At the HISS level, the (100) surface of Sr2Pt2Sn (C2/c) (9.8 Å film) shows a theoretical band gap of 0.00 eV.
As measured, Nb2O5 (phase not stated) has a formation enthalpy of -1940 kJ/mol (298 K). At the SOGGA level, Nb2O5 (Pmmn, No. 59) (remark: doubtful: it includes the strain energy of another functional's geometry) shows an energy of formation of -2.68 eV per atom.
At the MACE-MPA-0 (machine-learned potential) level, TiCuSn4 (P4/mcc, No. 124) shows a shear modulus (Hill average) of 14.03 GPa, a Young's modulus (Hill average) of 39.46 GPa, an elastic constant C11 of 112.2 GPa, an elastic constant C12 of 50.14 GPa, an elastic constant C13 of 52.41 GPa and an elastic constant C33 of 95.21 GPa.
At the DFT-PBEsol level, a neutral As interstitial in In2Ga2P3As (Fmm2, No. 42) (calculated in a cell of 32 atoms) (remark: doubtful: the moment doesn't fit the electron count, so bands are partly filled on this k-mesh) shows a net spin moment of the cell of 0.556 μB and a largest spin moment on one atom of 0.094 μB.
At the TM level, a (10-10) thin film of SrMgGa4 (ca. 12 Å thick, in the ordered crystal's own setting, outermost Ga sites occupied by Pb) (remark: doubtful) shows a density of states within about 0.2 eV of the Fermi level of 0.420 states/eV per atom.
At the DFT-HSE06 level, Zn substituting for Al in Ni5Al (Cmmm) (1 in 6) shows a density of states within about 0.4 eV of the Fermi level of 0.291 states/eV per atom, a spin polarisation near the Fermi level of -22.64 %, a net spin moment of the cell of 18 μB and a largest spin moment on one atom of 0.808 μB.
According to DFT-HSE06, the (110) surface of Cs2LiFeCl6 (Fm-3m, No. 225) (t_film = 10.6 Å) (remark: not the ground state) has an electron affinity of 5.16 eV.
According to DFT (LDA), a neutral Ge interstitial in La3Pt4Ge2 (C2/m, No. 12) (calculated in a cell of 27 atoms) has a density of states within about 0.4 eV of the Fermi level of 0.564 states/eV per atom.
According to optB88-vdW, the (11-20) surface of Pt3CuAl6 (P3m1, No. 156) (t_film = 8.4 Å) (remark: doubtful) has a density of states within about 0.2 eV of the Fermi level of 0.372 states/eV per atom.
According to DFT-HSE06, Au4CuInSn6 (R3, No. 146) has a density of states within about 0.4 eV of the Fermi level of 0.340 states/eV per atom.
At the DFT-HSE06 level, a neutral O interstitial in LaScGe2O7 (C2) (33-atom cell, from the pure elements) shows a defect formation energy of 1.54 eV.
At the DFT-r2SCAN level, a neutral Cu vacancy defect in ZrCuAl2 (P4/mmm, No. 123) (supercell size: 32 atoms, reference: pure elements) shows a defect formation energy of 1.71 eV.
At the DFT-PBEsol level, the (111) surface of Rb2NbCl6 (Fm-3m) (23.0 Å film) shows a density of states within about 0.2 eV of the Fermi level of 1.105 states/eV per atom.
At the DFT (LDA) level, Y2Se2Te (Immm, No. 71) shows a volume of 29.8 Å³ per atom.
According to DFT (LDA), the (10-10) surface of Hf2VC3 (P-3m1, No. 164) (t_film = 5.5 Å) (remark: doubtful: it includes the strain energy of another functional's geometry) has a surface energy of 3.42 J/m².
At the r2SCAN+SOC level, SnGe (P63/mmc, No. 194) shows a density of states within about 0.2 eV of the Fermi level of 0.021 states/eV per atom.
According to SOGGA, a 2D slab of Bi2In2Sb2Te9 (C2/m, No. 12) (layer number N = 1) has an ionization potential of 5.07 eV.
According to DFT-r2SCAN, a neutral Se vacancy defect (next to 2 Ti and 1 W) in W2TiMoSe8 (Pmm2, No. 25) (supercell size: 24 atoms, reference: pure elements) (remark: doubtful: it includes the strain energy of another functional's geometry) has a defect formation energy of 1.89 eV.
According to AM05, a substitutional Ba impurity at the K site (next to 3 Bi and 6 K) in RbK2Bi (P-6m2, No. 187) (1 in every 12 substituted) (remark: doubtful) has a net spin moment of the cell of 0.000 μB and a largest spin moment on one atom of 0.000 μB.
According to DFT-PBEsol, the (11-20) surface of CuSiAsS (R3m, No. 160) (t_film = 9.4 Å) has a theoretical smallest direct gap of 0.514 eV.
At the DFT-HSE06 level, a substitutional Ta impurity at the Ge site in Ni2Ge (P63/mmc, No. 194) (8.33% Ta doping) shows a density of states within about 0.4 eV of the Fermi level of 0.368 states/eV per atom.
According to DFT (LDA), a substitutional P impurity at the S site (site 2 of 3) in enargite Cu3AsS4 (1 in every 16 substituted) has a theoretical gap between filled and empty levels of 0.000 eV.
According to DFT-r2SCAN, the (010) surface of Hf4TiC2N3 (Immm, No. 71) (t_film = 9.0 Å) has a density of states within about 0.2 eV of the Fermi level of 0.231 states/eV per atom.
According to OFR2, NiPdSi (P-62m, No. 189) (remark: doubtful: the cell and its end members may not have kept one structure) has an energy of mixing from Pd2Si and Ni2Si in the P-62m structure of 117.9 meV/atom.